Calculated properties

Compound, System, Method, Remark, Result
aqueous-phase conversion of [Ce(H2O)8]³⁺ to [Ce(C2H6O2)(H2O)6]³⁺ by uptake of neutral C2H6O2 and loss of 2 H2O, "ligand, in any protonation state: ethylene glycol", LC-ωPBE-D3(BJ)/SMD//B3LYP-D4 with no outer waters, the same calculation in ωB97M-V/SMD missed its lab check; the method's mean absolute error on like measurements is 10.4 log units, lg K for complex formation at 25 °C 0.6
the aqueous equilibrium [Rh(H2O)6]³⁺ + C3H4N2 ⇌ [Rh(C3H4N2)(H2O)5]³⁺ + H2O, "ligand, in any protonation state: imidazole", DLPNO-CCSD(T)/CBS//B3LYP-D4 plus ωB97M-V/SMD solvation with no outer waters, the same calculation in ωB97M-V/SMD missed its lab check; the method's mean absolute error on like measurements is 9.5 log units, lg K for complex formation at 25 °C 14.9
the aqueous equilibrium [Ce(H2O)9]⁴⁺ + C6H5O7³⁻ ⇌ [Ce(C6H5O7)(H2O)5]⁺ + 4 H2O, "ligand, in any protonation state: citrate", ωB97M-V/SMD//B3LYP-D4 with no outer waters, this method missed its lab check; the method's mean absolute error on like measurements is 9.3 log units, lg K for complex formation at 25 °C 42.7; standard reaction Gibbs energy at 25 °C -243.6 kJ mol⁻¹
reaction of [Bi(CH3N5)(OH)(H2O)5]²⁺ with CH2N5⁻ in water to give [Bi(CH3N5)2(OH)2(H2O)]⁺ and 3 H2O, "ligand, in any protonation state: 5-aminotetrazolate", r2SCAN-D4/SMD//B3LYP-D4 with no outer waters, the same calculation in ωB97M-V/SMD missed its lab check; the method's mean absolute error on like measurements is 10.1 log units, lg K for complex formation at 25 °C 9.1
formation of [Ni(C6H18N4)(H2O)2]²⁺ from [Ni(H2O)6]²⁺ and C6H18N4 with release of 4 H2O in aqueous solution, "ligand, in any protonation state: triethylenetetramine", PBE0-D3(BJ)/SMD//B3LYP-D4 with 12 explicit outer waters, the same calculation in ωB97M-V/SMD missed its lab check; the method's mean absolute error on like measurements is 3.3 log units, lg K for complex formation at 25 °C 23.1
the aqueous equilibrium [Co(H2O)6]³⁺ + C10H12N2O8⁴⁻ ⇌ [Co(C10H12N2O8)]⁻ + 6 H2O, "ligand, in any protonation state: ethylenediaminetetraacetate", r2SCAN-D4/SMD//B3LYP-D4 with 12 explicit outer waters, the same calculation in ωB97M-V/SMD missed its lab check; the method's mean absolute error on like measurements is 2.9 log units, lg K for complex formation at 25 °C 58.2
reaction of [Co(C2H3O2)(H2O)5]²⁺ with C2H3O2⁻ in water to give [Co(C2H3O2)2(H2O)4]⁺ and H2O, "ligand, in any protonation state: acetate", r2SCAN-D4/SMD//B3LYP-D4 with 12 explicit outer waters, the same calculation in ωB97M-V/SMD missed its lab check; the method's mean absolute error on like measurements is 2.9 log units, lg K for complex formation at 25 °C 5.3
the aqueous equilibrium [Ir(H2O)6]³⁺ + C2H4NO2⁻ ⇌ [Ir(C2H4NO2)(H2O)4]²⁺ + 2 H2O, "ligand, in any protonation state: glycinate", PBE0-D3(BJ)/SMD//B3LYP-D4 with no outer waters, the same calculation in ωB97M-V/SMD missed its lab check; the method's mean absolute error on like measurements is 10.0 log units, lg K for complex formation at 25 °C 32.3